Simulation summary

r2SCAN meta-GGA gives the C(N)–Hᵢ pair in wurtzite AlN (#186) (lowest-energy structure taken separately for each charge) (remark: not checked against measurements) a lowest eigenvalue of the elastic dipole tensor in charge state 0 (positive for lattice expansion) of 2.8 eV, a second-largest principal component of the elastic dipole tensor for charge state 0 (positive if the defect expands the lattice) of 8.0 eV and a largest principal value of the elastic dipole tensor in charge state 0 (positive for lattice expansion) of 8.2 eV.
r2SCAN meta-GGA predicts that the N(O)–Hᵢ pair in β-Ga₂O₃ (#12) (lowest-energy structure taken separately for each charge) (remark: the pair may not be bound; not checked against measurements) has an algebraically smallest eigenvalue of Pij, the elastic dipole tensor, in the +2 charge state with EF at the valence-band edge (positive if the crystal expands) of -4.7 eV, an intermediate principal double-force moment of the defect (elastic dipole, positive = expansive), charge +2, Fermi level at the top of the valence band of 8.8 eV and a P_max(q = +2, EF = E_VBM), largest eigenvalue of the elastic dipole tensor (positive = expansion) of 12.0 eV.
DD-r²SCAN predicts that Fe(La) in hexagonal La₂O₃ (#164) (lowest-energy structure taken separately for each charge) (remark: the supercell may bias an open shell's anisotropy; not checked against measurements) has an algebraically smallest eigenvalue of Pij, the elastic dipole tensor, in the +2 charge state with EF at the valence-band edge (positive if the crystal expands) of -8.1 eV, an intermediate principal double-force moment of the defect (elastic dipole, positive = expansive), charge +2, Fermi level at the top of the valence band of -5.5 eV and a P_max(q = +2, EF = E_VBM), largest eigenvalue of the elastic dipole tensor (positive = expansion) of 2.8 eV.
r2SCAN meta-GGA predicts that the F(O)–Hᵢ pair in cubic O₃Y₂ (lowest-energy structure taken separately for each charge) (remark: the supercell may bias an open shell's anisotropy; not checked against measurements) has an algebraically smallest eigenvalue of Pij, the elastic dipole tensor, in the -1 charge state with EF at the valence-band edge (positive if the crystal expands) of 3.5 eV, an intermediate principal double-force moment of the defect (elastic dipole, positive = expansive), charge -1, Fermi level at the top of the valence band of 6.3 eV and a P_max(q = -1, EF = E_VBM), largest eigenvalue of the elastic dipole tensor (positive = expansion) of 7.2 eV.
HSE06 hybrid DFT gives the F(C)–N(C) pair in 4H-CSi (lowest-energy structure taken separately for each charge) (remark: not checked against measurements) an algebraically smallest eigenvalue of Pij, the elastic dipole tensor, in the -1 charge state with EF at the valence-band edge (positive if the crystal expands) of -0.4 eV, an intermediate principal double-force moment of the defect (elastic dipole, positive = expansive), charge -1, Fermi level at the top of the valence band of 4.5 eV and a P_max(q = -1, EF = E_VBM), largest eigenvalue of the elastic dipole tensor (positive = expansion) of 22.0 eV.
HSE06 hybrid DFT gives a vacancy of Al next to a vacancy of As in zinc-blende AlAs (F-43m) (in its lowest form at each charge) (remark: not checked against measurements) a lowest eigenvalue of the elastic dipole tensor in charge state 0 (positive for lattice expansion) of -3.1 eV, a second-largest principal component of the elastic dipole tensor for charge state 0 (positive if the defect expands the lattice) of 1.4 eV and a largest principal value of the elastic dipole tensor in charge state 0 (positive for lattice expansion) of 1.4 eV.
DD-r²SCAN predicts that B(Si) in sinoite (N₂OSi₂) (lowest-energy structure taken separately for each charge) (remark: the supercell may bias an open shell's anisotropy; not checked against measurements) has an algebraically smallest eigenvalue of Pij, the elastic dipole tensor, in the +1 charge state with EF at the valence-band edge (positive if the crystal expands) of -14.6 eV, an intermediate principal double-force moment of the defect (elastic dipole, positive = expansive), charge +1, Fermi level at the top of the valence band of -8.0 eV and a P_max(q = +1, EF = E_VBM), largest eigenvalue of the elastic dipole tensor (positive = expansion) of -6.9 eV.
DD-r²SCAN gives the N(O)–V(O) pair in monoclinic GaInO₄Zn (#10) (chemically ordered cations, lowest-energy relaxed structure in each charge state) (remark: not checked against measurements) an algebraically smallest eigenvalue of Pij, the elastic dipole tensor, in the -1 charge state with EF at the valence-band edge (positive if the crystal expands) of -7.3 eV, an intermediate principal double-force moment of the defect (elastic dipole, positive = expansive), charge -1, Fermi level at the top of the valence band of -3.8 eV and a P_max(q = -1, EF = E_VBM), largest eigenvalue of the elastic dipole tensor (positive = expansion) of -2.7 eV.